crystal; symmetry; system; method; remark; result
tetragonal Ga₂AlP₂As; I4̄m2, No. 119; -; PET-OMat-S (machine-learned potential); -; volume 22 Å³ per atom
monoclinic In₃AsS₃; Cm, No. 8; -; GGA-PBEsol; -; lowest optical phonon at the zone centre (negative if imaginary) 27.34 cm⁻¹
monoclinic CdIn₂SiAsP₃; Cm, No. 8; -; DD-RSH-CAM; -; calculated band gap 1.7 eV
trigonal Sn₂GeSSe₅; P3m1, No. 156; -; rVV10; -; volume 25 Å³ per atom
MgZr2C; P63/mmc; -; MACE-MPA-0 (machine-learned potential); -; "shear modulus (Hill average) 27.17 GPa; Young's modulus (Hill average) 72.68 GPa; elastic constant C11 146.9 GPa; elastic constant C12 97.63 GPa; elastic constant C13 33.69 GPa; elastic constant C33 93.90 GPa"
tetragonal KAlS₂; I4̄m2, No. 119; -; HSE; -; energy of formation -1.3 eV per atom
HfV2SiC4; P3m1; -; WC; -; volume 12 Å³ per atom
trigonal Al₂NP; P3m1, No. 156; -0.8% biaxial strain in the (11-20) plane; r²SCAN; -; volume 15 Å³ per atom
Cs3Ga3SbAs2H3; R3; -; HSE; -; energy of formation -0.4 eV per atom
TiHfIr2; P4/mmm; on the lattice of ScHfIr2; LDA; -; calculated band gap 0.0 eV
hexagonal MnAuGa; P6₃/mmc, No. 194; -; GGA-PBEsol; -; net moment 1.2 μB per atom
Ca2MgPAs; Cmc21; -; HSE; -; calculated smallest direct gap 2.252 eV
SnSi7; Pmm2; at 1 GPa; r²SCAN; without LO-TO splitting; top optical phonon 510 cm⁻¹
orthorhombic Zr₂NiSb; Amm2, No. 38; -; PBEsol+DMFT; -; "largest lasting moment of a d shell in the paramagnet 0.112 μB; largest instantaneous moment of a d shell 1.033 μB; mass enhancement of the quasiparticles 1.131"
LaRuNAs; P4/nmm; -; optB86b-vdW; -; volume 17 Å³ per atom
rhombohedral GeSb₂Se₂Te₂; R3̄m, No. 166; -1% biaxial strain in the (10-10) plane; PET-OMat-S (machine-learned potential); without LO-TO splitting; top optical phonon 176 cm⁻¹
cubic VFe₄Pd; F4̄3m, No. 216; -; r²SCAN; doubtful; lowest optical phonon at the zone centre (negative if imaginary) 101.7 cm⁻¹
Y3Au2Ga; P4/mmm; +1.5% uniaxial strain along [100], other dimensions held; HSE12s+SOC; -; calculated band gap 0.0 eV
NaSi; P3m1; -; HSE06+D3(BJ); -; calculated band gap 0.0 eV
orthorhombic Cd₃Zn₂STe₄; Imm2, No. 44; -; PBEsol0; -; calculated band gap 2.1 eV
trigonal TiPt₂S₃Se₃; P3m1, No. 156; -1.5% biaxial strain in the (0001) plane; optB88-vdW; -; volume 21 Å³ per atom
tetragonal V₂AgCu; P4mm, No. 99; -; r²SCAN; -; volume 14 Å³ per atom
monoclinic SnBrI; C2/m, No. 12; on the lattice of PbBrI; r2SCAN+rVV10; without LO-TO splitting; top optical phonon 139 cm⁻¹
trigonal ZrSSe; P3m1, No. 156; at 1.5 GPa; LDA; doubtful: the gap is so narrow that the bands may be crossed or inverted; calculated smallest direct gap 1.005 eV